Computed values

At the LC-ωPBE level, GaAl4N2P3 in I-4m2 shows a calculated direct gap E_g,dir of 5.175 eV.
According to r²SCAN, ordered Rb0.5K0.5AuSe in P-3m1 has a density ρ of 6.608 g/cm³, a mean nearest-neighbor separation of 2.911 Å, an a of 4.483 Å, a unit-cell edge length c of 9.767 Å and an average nearest-neighbor distance at the 3-coordinate Au site of 2.588 Å.
At the r²SCAN level, Mg2CdZn3O6 in P3m1 (+0.8% biaxial strain parallel to (10-10)) shows an average volume per atom of 10.2 Å^3/atom.
At the AM05 level, Y2FeZnC in P4/mmm shows a calculated E_gap of 0.00 eV.
According to DFT-LDA, BAl3Sb4 in P-4m2 has an average volume per atom of 25.4 Å^3/atom.
At the HSE level, Ti3LiAl2 in Cmmm shows a lowest zone-centre optic mode frequency (negative when imaginary) of 189.7 1/cm.
According to r²SCAN, Al2GeTe in I-42d (strained +1.5% in shear between [100] and [001]) (remark: without LO-TO splitting) has a highest optical phonon frequency at Γ of 387 1/cm.
At the GGA-PBEsol level, CaGa2Se2Te2 in Cccm shows a ΔH_f of -0.82 eV per atom.
According to DFT-LDA, LaCN2Cl in P2_1/m has a calculated E_gap of 3.43 eV.
According to HSE, ordered Sn0.125Si0.875 in Pmm2 (under 1 GPa) has a calculated direct gap E_g,dir of 0.934 eV.
At the HISS level, ordered Sc0.4In0.4Al0.2N in C2/m shows a calculated E_gap of 3.28 eV.
At the PET-OMAD-S (machine-learned potential) level, BaZrS3 in C2/m (remark: without LO-TO splitting) shows a highest optical phonon frequency at Γ of 356 1/cm.